Calculated properties

* reaction Si2Cl6* → SiCl2SiCl3* + Cl* on Ni/Si-terminated NiSi(111) precovered with 1.9 (Cp) per nm², 1.54 nm² surface supercell: harmonic transition-state theory on rev-vdW-DF2 (remark: this method missed its lab check on clean surfaces' barriers; may be too fast, as any rise to the separated fragments isn't counted) log10 k_f(200 °C) in s⁻¹ 7.1, log10 k_f(300 °C) in s⁻¹ 8.0, log10 k_f(400 °C) in s⁻¹ 8.6, log10(reaction probability per collision from the gas) at 300 °C, site blocking by the layer ignored -3.6
* monoclinic HfO2, pair made of a Ca-for-Hf substitution and a N-for-O substitution, charge -2, spin 1/2, on the O site with 4 Hf at a mean 2.20 Å, about C1 symmetry, nucleus: Ca with 6 O at 2.18 to 2.36 Å and 1 N at 2.48 Å, part of the defect, 2.48 Å from the atom with the most spin: PBEsol on HSE06 geometries (remark: the isotropic part lacks core polarization) isotropic ⁴³Ca hyperfine coupling a -4.45 MHz, anisotropic ⁴³Ca hyperfine constant b (A∥ = a + 2b) -2.40 MHz
* HBr-covered Cu2O(111) (2.4 HBr/nm², initially bare), removal of one surface atom as CuBr(g), surface unit cell of 1.24 nm²: HSE06//r2SCAN+rVV10 (remark: not checked against measurements; a rebuilt layer, which a real surface needn't reach; an upper bound) minimum removal energy over the sites sampled, any ligands coming from the surface 2.28 eV
* diamond(100)-(2×1), with one F on each dimer atom, etch step F(g) → F (on the site's own C), with the surface's C-C parted (the first reaction of F• near the C-C back bond of (*C)2(*CF)CF), 1.01 nm² cell: rev-vdW-DF2//r2SCAN+rVV10 (remark: r2SCAN+rVV10 missed its lab check on barriers; another bond may react more easily; semilocal DFT tends to lower or remove radicals' barriers) reaction barrier with respect to the adsorbed reactant 2.16 eV, transition state energy with respect to the separated reactants 2.00 eV, reverse activation barrier, E_a,rev 0.83 eV